MgHgCd2S4 (space group I-42m)
functional: r²SCAN+rVV10
theoretical band gap: 1.6 eV

wulfenite (MoO4Pb) (space group I4_1/a)
functional: r2SCAN
theoretical band gap: 3.0 eV

Cs3LiPb4 (space group Cmcm)
functional: HSE06
theoretical band gap: 0.7 eV

Hf3Se4 (space group Cmmm)
functional: r2SCAN
theoretical band gap: 0.0 eV

O4Ti2V (space group Fdd2)
functional: r²SCANh
theoretical band gap: 0.8 eV

CH4O2N2 (space group P212121)
functional: evGW0
theoretical band gap: 9.4 eV

Bi2Ge3Se6 (space group R-3m), non-spin-polarized
functional: optB86b-vdW
theoretical band gap: 0.3 eV

Al3Ni7 (space group C2/m)
functional: r2SCAN
theoretical band gap: 0.0 eV

Ga4GeSb2Se (space group I-42m)
functional: HSE06
theoretical band gap: 0.7 eV

HfO4W (space group P-1)
functional: r2SCAN
theoretical band gap: 0.7 eV

Zn2As2O7 (space group Fd-3m)
functional: HSE06
theoretical band gap: 2.7 eV

Zn2PI (space group I-42d)
functional: HSE06
theoretical band gap: 2.9 eV

Ba3N2O12Si6 (space group P-3)
functional: HSE06
theoretical band gap: 6.4 eV
measured: optical gap = 5.25 eV (powder, Tauc plot with exponent 1/2, diffuse reflectance)

As4CdSi2Zn (space group I-4)
functional: HSE06
theoretical band gap: 1.7 eV

α-CsSb (space group P2_12_12_1)
functional: HSE06
theoretical band gap: 1.1 eV
measured: band gap = 0.8 eV

Zr3Pd4Sb4 (space group P-43m)
functional: HSE06 with spin-orbit coupling
theoretical band gap: 0.9 eV